Simulation summary

When one additional O atom incorporated in an amorphous TiSi matrix (1 cell, minimum-energy site, neighbor distances d(Ti) = 1.94, 1.98, 1.99, 2.02 Å, excl. ZPE) is calculated with DFT-r2SCAN (remark: not checked against measurements; a learned potential made the glass), the solution energy at the most stable site (per atom, from triplet O2 gas) is -4.07 eV.
We ran PBEsol on rescaled r2SCAN geometries on an extra H atom in amorphous Ti60Ni40 (in one cell, at the most stable site, with nearby atoms Ti 1.88, Ti 1.90, Ti 1.92, Ti 1.93 Å away, without zero-point energy) (remark: the same calculation in r2SCAN missed its lab check on diffusion barriers; a learned potential made the glass) and found that its solution energy at the most stable site (per atom, from H2 gas) is -0.85 eV.
When one additional N atom incorporated in an amorphous Ta4N5 matrix (in one cell, at the most stable site, with nearby atoms Ta 2.11, Ta 2.15, Ta 2.17, Ta 2.19, Ta 2.32 Å away, without zero-point energy) is calculated with RPBE on rescaled r2SCAN geometries (remark: not checked against measurements; the glass itself settled at a site, which makes this unsure; a most stable site has a host atom moved to another place, and a lower one may have been missed; a learned potential made the glass), the solution energy at the most stable site (per atom, from N2 gas) is -1.15 eV.
When one additional H atom incorporated in an amorphous Ti42Si8N50 matrix (in one cell, at the most stable site, with nearby atoms Si 1.50, Ti 2.19, N 2.40 Å away, without zero-point energy) is calculated with RPBE on rescaled r2SCAN geometries (remark: not checked against measurements; the glass itself settled at a site, which makes this unsure; a learned potential made the glass), the solution energy at the most stable site (per atom, from H2 gas) is -0.61 eV.
We ran DFT-r2SCAN on one additional C atom incorporated in an amorphous WSi2 matrix (averaged over cells, excluding ZPE) (remark: not checked against measurements; a cell of the glass isn't fully settled; a learned potential made the glass) and found that its solution energy at the most stable site (per atom, from diamond) is 0.37 eV.